Computed values

| compound | symmetry | case | theory | result |
|---|---|---|---|---|
| Be12SiB6 | Cm, #8 | - | r²SCAN | reflectance difference between polarizations at 633 nm 13 points; a* − b* 35 |
| MgNbO3 | R3c, #161 | - | r²SCAN | reflectance difference between polarizations at 633 nm 76 points; average interband ε_2 from 800 to 2500 nm 15.8; average 700–1350 nm optical absorption per particle volume for a small spherical nanoparticle in water 35.9 μm² per μm³; average 400–700 nm optical absorption per particle volume for a small spherical nanoparticle in water 0.4 μm² per μm³ |
| NaAl4W3Re4O27 | Pmc21, #26 | wavelength: 633, thickness: 10 | r²SCAN | reflectance difference between polarizations at 633 nm 18 points; average 400–700 nm optical absorption per particle volume for a small spherical nanoparticle in water 5.5 μm² per μm³; average 700–1350 nm optical absorption per particle volume for a small spherical nanoparticle in water 36.9 μm² per μm³; average interband ε_2 from 800 to 2500 nm 8.0 |
| Li3MgHf12N16 | Immm, #71 | - | r²SCAN | reflectance difference between polarizations at 633 nm 60 points; average interband ε_2 from 800 to 2500 nm 4.6; average 700–1350 nm optical absorption per particle volume for a small spherical nanoparticle in water 17.1 μm² per μm³; average 400–700 nm optical absorption per particle volume for a small spherical nanoparticle in water 21.7 μm² per μm³ |
| Li2Ti3N4 | R-3m, #166 | - | r²SCAN | reflectance difference between polarizations at 633 nm 42 points; a* − b* 12 |
| K2TaWO6 | Fm-3m, #225 | - | r²SCAN | reflectance difference between polarizations at 633 nm 0 points; average interband ε_2 from 800 to 2500 nm 0.2; average 700–1350 nm optical absorption per particle volume for a small spherical nanoparticle in water 45.5 μm² per μm³; average 400–700 nm optical absorption per particle volume for a small spherical nanoparticle in water 1.7 μm² per μm³ |
| Li5MgHf18N24 | Cm, #8 | - | r²SCAN | reflectance difference between polarizations at 633 nm 25 points; average interband ε_2 from 800 to 2500 nm 8.2; average 700–1350 nm optical absorption per particle volume for a small spherical nanoparticle in water 23.1 μm² per μm³; average 400–700 nm optical absorption per particle volume for a small spherical nanoparticle in water 12.8 μm² per μm³ |
| ZnSc8Hf3Zr4N16 | R3m, #160 | - | r²SCAN | reflectance difference between polarizations at 633 nm 6 points; a* − b* 56 |